Calculated properties

r²SCAN+U run on Cu6MgOF11 in P1, #1 finished: calculated band gap = 0.6 eV
HSE06 run on C5H8Cl3MnNO in P21/c, #14 finished: calculated band gap = 3.2 eV
HSE06 run on Rb5Br4Cl in I4/mmm finished: calculated band gap = 5.6 eV
HSE06 run on KCoC4O4 in C2/c, #15 finished: calculated band gap = 5.0 eV
HSE06 run on KRhIO6 in P312, #149 finished: calculated band gap = 1.8 eV
HSE06 run on Ba2Rh3O9 in I23, #197 finished: calculated band gap = 0.0 eV
r2SCAN run on Na2Nb3Cl9 in C2/m, #12 finished: calculated band gap = 1.1 eV
r²SCAN+rVV10 run on Ba6Pd2TlBr3 in C2/m, #12 finished: calculated band gap = 0.0 eV